Calculated properties

r2SCAN+rVV10 run on reconstructed C54 TiSi₂(001) slab with 5.1 N per nm² adsorbed, surface unit cell of 1.57 nm² (remark: a rebuilt layer, which a real surface needn't reach) finished: work function = 4.52 eV, work-function difference, modified minus unmodified surface = 0.02 eV
PBEsol on rescaled r2SCAN geometries run on Os2Al3 (space group I4/mmm), free-standing 1.5 nm diameter [100] nanowire, 40 atoms per repeat, as Al24Os16 (remark: this method missed its lab check on elements' work functions) finished: work function = 4.21 eV
rev-vdW-DF2//r2SCAN+rVV10 run on initially bare ZrN(100) after substitution of 7.2 N/nm² by O, surface unit cell of 0.84 nm² finished: work function = 3.05 eV, work-function difference, modified minus unmodified surface = 0.33 eV
RPBE//r2SCAN+rVV10 run on O-covered Au(111) at a coverage of 1.1 O atoms/nm², starting from the clean surface, surface unit cell of 0.87 nm² (remark: r2SCAN+rVV10 missed its lab check on level shifts) finished: work function = 5.18 eV, work-function difference, modified minus unmodified surface = 0.19 eV